When GaAgScLa in F-43m, no. 216 is calculated with DFT-HSE06, the N(E) within ~0.2 eV of E_F is 0.595 states/eV per atom and the mean carrier speed at the Fermi energy is 3.473 10⁵ m/s.

We ran DFT-PBEsol on the (001) surface of BaSr2Pd in Cmcm (10.4 Å film) and found that its N(E) within ~0.2 eV of E_F is 0.881 states/eV per atom.